Calculated properties

Al2Fe3V (P-3m1) by r²SCAN => calculated density 6.23 g/cc, energy above the convex hull of competing phases 59 meV per atom, energy of cohesion 4.51 eV atom⁻¹, Fermi-level density of states 0.62 per eV per atom
V4Cs2O9 (I-42d) by r²SCAN => calculated density 4.08 g/cc, energy above the convex hull of competing phases -15 meV per atom, energy of cohesion 5.65 eV atom⁻¹
kesterite SnZnCuAgSe4 by HSE06 with spin-orbit coupling where it matters, at 300 K => valence-band DOS effective mass md* from HSE06 0.76 m_0
Li2NaPS4 (I-42m) by r²SCAN => E_f -1.09 eV atom⁻¹
V4SiC2 (Cmcm), Be interstitial (Be_{i}) by r²SCAN => binding energy of a single interstitial Be atom -2.28 eV, volume change on inserting one Be atom 9.0 Å³, net cell magnetic moment change ΔM for one added Be atom 0.00 μB
GaCd2CuTe4 (I-42m), temperature: 300, doping: 20 by r²SCAN => n-type Nv*K* at 300 K and a carrier density of 10²⁰ cm⁻³ 2.1, ratio of the maximum n-type power factor along the best axis to the worst-axis power factor at the same carrier concentration and 300 K 1.2, Fermi surface complexity factor at 300 K for a hole concentration of 10²⁰ cm⁻³ 1.7, thermoelectric power factor (PF) anisotropy ratio, best/worst axis, with hole doping optimised for the best axis (T = 300 K) 1.0
Be2ZnTe3 (Cc) by r²SCAN => calculated density 5.26 g/cc, energy above the convex hull of competing phases 9 meV per atom, energy of cohesion 3.13 eV atom⁻¹
Al4Zr2C5 (R-3m) by r²SCAN => calculated density 4.40 g/cc, energy above the convex hull of competing phases 29 meV per atom, energy of cohesion 6.31 eV atom⁻¹, Fermi-level density of states 0.17 per eV per atom
tetragonal dimanganese boride (I4/mcm) by r²SCAN => calculated density 7.30 g/cc, energy of cohesion 4.49 eV atom⁻¹, Fermi-level density of states 0.303 per eV per atom; vs measured: density 7.2 g/cm³ (tetragonal, 298 K)
SiAsS (P-1) by HSE06 => calculated band gap 2.04 eV
Sc3CdO (Pm-3m) by r2SCAN+rVV10 => bulk modulus B0 108 GPa
GaZnCr4C2 (P-6m2), neutral Ga monovacancy (VGa) by r²SCAN => M_tot(with vacancy) − M_tot(pristine) -2.56 μB
AgCu2PTe4 (I-42m), (001) surface by r2SCAN+rVV10 => surface energy 0.49 J/m2
SmNaSe2 (R-3m) by r2SCAN+rVV10 (remark: 4f moments left out) => magnetization M 0.00 Bohr magnetons per atom
Al2CoTa3C (Fd-3m), (1 1 1) surface plane by r²SCAN => r2SCAN molecular adsorption energy of NH3 -1.33 eV
GaCdCuS3 (C222_1), (1 3 0) surface plane by HSE06, as a correction to r2SCAN+rVV10 => IP (HSE06, most stable facet) 5.97 eV, electron affinity (EA) from the HSE06 hybrid functional 3.93 eV
Ba3Zr2O7 (I4/mmm) by G0W0 with spin-orbit coupling => calculated band gap 5.21 eV
ReAg24P23S24 (Cm) by r²SCAN => E_f -0.13 eV atom⁻¹
UPb2O5 (C2/c) by r2SCAN+rVV10 => calculated density 9.31 g/cc, energy above the convex hull of competing phases 17 meV per atom, energy of cohesion 5.64 eV atom⁻¹
ordered Mg0.6Zn0.4Te (I-4m2) by HSE06 => valence-band Nv*K* at the HSE06 level 1.0, HSE06 hole effective mass along the lightest direction 0.75 m_0, HSE06 hole effective mass along the heaviest direction 1.36 m_0, min[E_VB1(k) − E_VB2(k)] for the top two valence bands near the VBM (HSE06) 0.03 eV, assured valence-band Fermi surface complexity factor Nv*K* from HSE06 1.0, assured HSE06 hole DOS effective mass 0.90 m_0
WZrLi2O6 (R3), (10-14) surface plane by r²SCAN (remark: with the H2O split) => adsorption energy for H2O bound to a cationic metal or metalloid centre -2.07 eV, H2O adsorption energy minus NH3 adsorption energy on a metal/metalloid cation -0.33 eV
CuPtGe24Si32P6 (P1) by r²SCAN => bulk modulus B0 86 GPa
NbCoLaCaO6 (Pc), neutral O monovacancy (VO) by r2SCAN+U => M_tot(with vacancy) − M_tot(pristine) 0.00 μB
Mg3Cu2Si2 (Pbcm) by r²SCAN => mean atomic volume 16.3 Å^3/atom
Zn3MgSb3 (R-3) by r2SCAN+rVV10 => calculated density 5.82 g/cc, energy above the convex hull of competing phases 45 meV per atom, energy of cohesion 2.29 eV atom⁻¹, Fermi-level density of states 0.28 per eV per atom
ScRuSn (I4/mmm), (001) surface by PET-MAD, on structures that it relaxed and DFT didn't (remark: on (001), next to Sc and Sn) => MLIP activation barrier Ea for H2 dissociation from the gas phase at MLIP-optimized geometries 1.18 eV, dissociation barrier of adsorbed H2 (MLIP, on MLIP-relaxed structures) 1.28 eV, H2 dissociation TS energy from a machine-learning potential on structures it optimized 1.18 eV, H2 dissociation final-state energy EFS (adjacent fragments, ML potential energies and geometries) 0.89 eV
ilmenite-type zinc metastannate by optB86b-vdW => magnetization M 0.00 Bohr magnetons per atom
Zn3Mo (Pm-3m) by PBEsol => magnetization M 0.00 Bohr magnetons per atom
Cu4Dy4K2S9 (C2/m) by HSE06 (remark: 4f levels left out) => calculated direct band gap 1.95 eV
iron vanadate-II by r²SCAN => magnetization M 0.00 Bohr magnetons per atom
Hf3SnO8 (P2) by HSEsol => mean atomic volume 11.9 Å^3/atom
MgAlSiN3 (P21) by HSE06+D3 => calculated band gap 5.79 eV